Calculated properties

When Mo(CO)4(ads) → Mo(CO)3(ads) + CO(ads) on Mo/Si-terminated t-MoSi2(110) is calculated with rev-vdW-DF2, the molybdenum-oxygen distance in the activated complex (bond being broken) is 3.09 Å, the magnitude of the imaginary vibrational wavenumber at the saddle point, slab kept rigid is 69 cm⁻¹, the net Bader charge of the adsorbate at the transition state is -1.22 e and the ZPE difference between transition state and initial state is -0.02 eV.